DFT results

With r2SCAN+rVV10, we obtain for a 4-atom Pd cluster on a free monolayer of MoS2, with one top S in 16 missing (lowest form found, unreacted with the surface) (remark: this method missed its lab check; this method wrongly makes the bulk metal magnetic; the flat form isn't level) a formation energy per atom relative to the bulk metal of 1.08 eV.
Calculations on Al_3/F-TiN(111) (full F layer on the next N sites) (lowest-energy structure found, unreacted with the surface) with DFT-PBEsol (remark: the same calculation in r2SCAN+rVV10 missed its lab check; rests on an intact structure that is metastable against reacting with the surface; an idealized termination) yield a formation energy per atom relative to the bulk metal of 2.20 eV and a cluster binding energy per atom with respect to atoms in vacuum (> 0 if bound) of 1.61 eV.
Calculations on a 5-atom Ru cluster on hydroxylated monoclinic HfO₂(1̄11), with 2.3 terminal OH and 2.3 bridging OH per nm² (lowest-energy structure found, unreacted with the surface) with rev-vdW-DF2 (remark: the same calculation in r2SCAN+rVV10 missed its lab check; rests on an intact structure that is metastable against reacting with the surface) yield a formation energy per atom relative to the bulk metal of 2.66 eV, a cluster binding energy per atom with respect to atoms in vacuum (> 0 if bound) of 4.50 eV and a splitting energy into 3-atom + 2-atom adsorbed clusters of 4.23 eV.